Compound & Symmetry & Case & Theory & Remark & Result \\
\hline
LiMgGa$_{2}$Ge$_{2}$ & P3m1, trigonal & +6.75% shear strain between [0001] and [1-100] & DFT-PBE & - & electronic DOS in a window of about ±0.2 eV centered on the Fermi energy 0.295 states/eV per atom \\
rock-salt zinc sulfide & Fm$\bar{3}$m, cubic & - & DFT (LDA) & doubtful: it includes the strain energy of another functional's geometry & relative energy vs. the P63/mmc polymorph -0.57 meV atom⁻¹ \\
PdAu & Pm$\bar{3}$m, cubic & on the lattice of PdCu & DFT-PBEsol & - & bulk elastic modulus 486 GPa \\
Pb$_{2}$ZrHfO$_{6}$ & Cm, monoclinic & - & DFT-PBE & - & formation energy from the elements -2.55 eV/atom \\
In$_{2}$GaAlO$_{6}$ & R3, rhombohedral & - & MACE-MPA-0+D3(BJ) (machine-learned potential) & - & G$_{VRH}$ 84.46 GPa; Hill-averaged Young's modulus 218.1 GPa; stiffness matrix element C11 333.7 GPa; stiffness matrix element C12 153.6 GPa; stiffness matrix element C13 98.07 GPa; stiffness matrix element C33 238.8 GPa \\
Mo2S3Se & - & sheet & DFT-PBE & doubtful & electron affinity χ 4.40 eV \\
Ge$_{3}$C$_{2}$S$_{2}$ & P3, trigonal & +3% biaxial strain in the (0001) plane, other dimensions held & DFT-r2SCAN & - & strain energy 3.628 meV atom⁻¹; direction-averaged in-plane stress σ$_{ip}$ (positive for tension) 0.966 GPa \\
ZnSnO2 & Pm & at 16 GPa & DFT-r2SCAN & - & cell volume per atom 12.5 A^3/atom \\
Sc$_{5}$GaN$_{6}$ & P4/mmm, tetragonal & on the lattice of Sc5InN6 & PBE0 & - & theoretical energy band gap 1.89 eV \\
Tl$_{3}$B$_{2}$Ta$_{2}$NbO$_{12}$ & Amm2, orthorhombic & - & DFT-r2SCAN & - & theoretical energy band gap 2.37 eV \\
selenium & Pmma, orthorhombic & - & revPBE+SOC & - & electronic DOS in a window of about ±0.4 eV centered on the Fermi energy 0.493 states/eV per atom \\
ordered Sn$_{0.5}$Ge$_{0.5}$ & Imm2, orthorhombic & - & DFT-PBEsol & - & cell parameter a 4.318 Å; b 4.324 Å; cell parameter along the c axis 30.65 Å; volumetric mass density 5.553 g/cm³; mean nearest-neighbor separation 2.611 Å; d$_{min}$(Ge–first shell) 2.534 Å \\